Computed values

| formula | symmetry | functional | result |
|---|---|---|---|
| Sc3Ta2WC6 | C2/m | r2SCAN | unscreened Drude ħω_p 4.42 eV; minimum unscreened plasma energy over polarizations 4.32 eV; lowest plasmon excitation energy 21.99 eV; total solar absorptance of an opaque surface 52 %; luminous transmittance T$_{lum}$ for a 10 nm thin film 29 %; energy width ΔE of the hyperbolic window 0.00 eV |
| Y2RhCu2 | C2/m | r2SCAN | unscreened Drude ħω_p 3.37 eV; minimum unscreened plasma energy over polarizations 2.80 eV; lowest plasmon excitation energy 12.54 eV; −ε$_1$/ε$_2$ at 633 nm 0.17; total solar absorptance of an opaque surface 41 %; luminous transmittance T$_{lum}$ for a 10 nm thin film 26 % |
| Ag$_8$Sc$_3$ | C2/m | r2SCAN | unscreened Drude ħω_p 3.65 eV; minimum unscreened plasma energy over polarizations 2.54 eV; lowest plasmon excitation energy 9.71 eV; −ε$_1$/ε$_2$ at 633 nm 0.17; total solar absorptance of an opaque surface 42 %; luminous transmittance T$_{lum}$ for a 10 nm thin film 32 % |
| MgPtRuZr | F-43m | r2SCAN | unscreened Drude ħω_p 2.64 eV; lowest plasmon excitation energy 13.26 eV; total solar absorptance of an opaque surface 42 %; luminous transmittance T$_{lum}$ for a 10 nm thin film 28 %; average interband ε₂ between 800 and 2500 nm 56 |